Computed values

AlLu3O6 [No. 36] was studied in r²SCAN, where its hole eff. mass (c direction) equals 0.84 m0, its b-axis hole mass mh,b equals 20 m0 and its hole eff. mass (a direction) equals 22 m0.